{"compound": "silver technetium oxide AgTcO3", "space_group": "R-3c, rhombohedral", "system": "neutral V_O defect", "method": "r2SCAN", "change in total cell magnetization due to one vacancy [μB]": 0.20}
{"compound": "Sc3V2Mn4N3", "space_group": "I4/mmm", "system": "neutral N vacancy", "method": "r2SCAN", "change in total cell magnetization due to one vacancy [μB]": 0.62}